Computed values

Compound  Space group  Case  Theory  Remark  Result
AuTi3N2  P63/mmc  -  r2SCAN  -  permittivity at 633 nm (ε1) -3.6; permittivity at 633 nm (ε2) 20
Fr2Cu2TiTe4  C222  -  r²SCAN+rVV10  -  electron mass (along a) 0.57 m_e; electron mass (along c) 0.84 m_e; electron mass (along b) 1.6 m_e
ScMgGa  P63/mmc  -  r2SCAN  -  wavelength (dip in reflectance) 470 nm; reflectance (dip in reflectance) 39 %
ZrMnIr  Imma  -  r2SCAN  -  shear modulus 96.4 GPa; Young's modulus 245 GPa; Poisson ratio 0.27; density 11.5 g/cm³; hydrostatic bulk modulus 180 GPa; universal anisotropy index 0.33
Fe3NiSb12  R-3  -  r2SCAN  -  electrons per atom (filled shells, Sb 5p) 3.3; band centre from the Fermi level (filled shells, Sb 5p) -2.93 eV
C11H17F3N2O2  P-1  -  HSE06  -  calculated band gap 4.04 eV
Ni3Rh4Ir  C2/m  -  r2SCAN  -  states at the Fermi level per eV per atom of its element (Ni 3d) 1.06; states at the Fermi level per eV per atom of its element (Rh 4d) 1.08; states at the Fermi level per eV per atom of its element (Ir 5d) 0.88
Sr3Sc2(SeO3)6  R-3c  -  r2SCAN  -  elastic constant (C11) 96.9 GPa; elastic constant (C12) 36.5 GPa; elastic constant (C13) 34.9 GPa; elastic constant (C33) 49.4 GPa; elastic constant (C44) 31.8 GPa; elastic constant (C14) 8.6 GPa
ScTaNi2Pt4  Pmm2  -  r2SCAN  -  volume 14.7 Å³/atom
CaAgAsO4  I-4  -  r2SCAN  -  electron density of states mass 0.50 m_e; effective density of conduction states at 300 K 8.9e+18 per cm³; distance to the next conduction band 4.00 eV; hole mass 6.4 m_e; hole density of states mass 5.5 m_e; effective density of valence states at 300 K 3.3e+20 per cm³
V8Al7  P42/mnm  -  r2SCAN  -  volume 14.4 Å³/atom
RbPa2SbS8  Cm  -  r2SCAN  -  r2SCAN gap without the coupling 1.13 eV
PdIrTe4  P2/m  -  r²SCAN+rVV10  metallic, and in good metals electrons carry most of the heat  bulk over shear modulus 1.97; longitudinal sound speed 3.34 km/s; transverse sound speed 1.84 km/s; mean sound speed 2.05 km/s; Debye temperature 210 K; minimum lattice thermal conductivity 0.46 W/(m K)
Ce2YRu2  C2/c  -  r2SCAN  -  field gradient Vzz (Y) 6.31 ×10²¹ V/m²; field gradient's asymmetry (Y) 0.21; field gradient Vzz (Ru) 15.3 ×10²¹ V/m²; field gradient's asymmetry (Ru) 0.84; quadrupole coupling size (Ru) 170 MHz; highest NQR line (Ru) 46.1 MHz
MgZr4Co2In4  P2/m  -  r2SCAN  -  formation energy -0.35 eV/atom
Zr2MnZn  P4/mmm  -  r2SCAN  -  reflectance (450 nm) 48 %; reflectance (550 nm) 48 %; reflectance (633 nm) 54 %; reflectance (650 nm) 55 %
MgZrPd2Cu2Al2  P-4m2  -  r2SCAN  -  formation energy -0.53 eV/atom
ordered Cs0.5Rb0.5Cl3  P2/m  -  r²SCAN+rVV10  -  distance to the next valence band 0.01 eV
U2OsAl3  P63/mmc  -  r2SCAN  -  mean Bader charge (U) 0.95 e; mean Bader charge (Os) -3.78 e; mean Bader charge (Al) 0.63 e
LaYRh2Ge4  Immm  -  r2SCAN  -  colour CIELAB (L*) 73; colour CIELAB (a*) -2; colour CIELAB (b*) -1; colour CIELAB (C*) 2
BaCaZnSb2  Cmc21  121Sb Mössbauer spectrum  r²SCAN+rVV10  -  mean isomer shift against InSb 1.12 mm/s
Y2RuSnC  P4/mmm  -  r2SCAN  -  width of hyperbolic range 0.00 eV; mean interband ε2 from 800 to 2500 nm 25
Y4Pd3Pt  Pm  -  r2SCAN  -  reflectance (450 nm) 45 %; reflectance (550 nm) 47 %; reflectance (633 nm) 51 %; reflectance (650 nm) 51 %
Ba2BiTe4  C2/m  -  r²SCAN+rVV10  -  resistivity times mean free path along worst axis 289 ×10⁻¹⁶ Ω m²
BaBiGaO4  P21/m  -  r2SCAN  -  formation energy -2.07 eV/atom
Tl2SrZrSe4  P2/m  -  r²SCAN shifted to the HSE06 gap+SOC  -  calculated onset above band gap 1.03 eV; onset of direct absorption at 10 per μm 2.07 eV; direct absorption at 589 nm 11 per μm; efficiency of an ideal solar cell 0.5 μm thick by direct absorption 7.2 %
Ti3V3Ga2  R32  -  r2SCAN  -  states at the Fermi level per eV per atom of its element (Ti 3d) 0.76; states at the Fermi level per eV per atom of its element (V 3d) 0.90; states at the Fermi level per eV per atom of its element (Ga 4s) 0.019; states at the Fermi level per eV per atom of its element (Ga 4p) 0.24
LaNi4Zn8  I4/mmm  -  r2SCAN  -  plasma frequency 4.58 eV; rms Fermi velocity 4.37 ×10⁵ m/s; resistivity times mean free path 11.0 ×10⁻¹⁶ Ω m²; lowest plasma frequency 3.40 eV; highest plasma frequency 5.06 eV; resistivity times mean free path along best axis 9.28 ×10⁻¹⁶ Ω m²
Zn2NiIrO6  P21/c  -  r²SCAN+U  -  bulk over shear modulus 2.40; longitudinal sound speed 5.96 km/s; transverse sound speed 3.08 km/s; mean sound speed 3.45 km/s; Debye temperature 476 K; minimum lattice thermal conductivity 1.4 W/(m K)
FeBeSi  I4mm  -  r2SCAN  -  electrons per atom (filled shells, Fe 3d) 7.1; band centre from the valence band top (filled shells, Fe 3d) -1.79 eV; electrons per atom (filled shells, Si 3p) 2.6; band centre from the valence band top (filled shells, Si 3p) -4.71 eV
Pd5SnBi  P4/mmm  -  r2SCAN  -  interband ε2 (0.5 eV) 72; interband ε2 (0.75 eV) 44; interband ε2 (1 eV) 37; interband ε2 (1.25 eV) 36; interband ε2 (1.5 eV) 35; interband ε2 (2 eV) 19
SrYAgS3  Pnma  -  r²SCAN shifted to the HSE06 gap  -  refractive index at 589 nm (along a) 2.52; refractive index at 589 nm (along b) 2.55; refractive index at 589 nm (along c) 2.55